Calculated properties

Task: estimate the PBEsol ΔSCF on r2SCAN+rVV10 geometries result for a surface Zn atom (bonded to 4 O; 1.9 Å below the adsorbate-free surface's top heavy atom) beside reacted SiCl4 (split into Cl3Si (on O) and Cl (on Ga)) on a-InGaZnO4 with OH coverage of 6.9 nm⁻² (areal coverage of 0.86 per square nanometer) (remark: its lab check passed, but had no case like this; one small patch, and a learned potential made the glass; the surface is metastable, as it has a lower form; other products may be lower).
Answer: Zn 2p3/2 core-level shift with respect to the substrate line 0.26 eV